| Formula | System | Theory | Remark | Energy of the heaped or upright form less the flat-lying form [eV] |
|---|---|---|---|---|
| TiN(100)-supported Sb_5 cluster (bare support) | unreacted with the surface | r2SCAN+rVV10 | this method missed its lab check | 0.54 |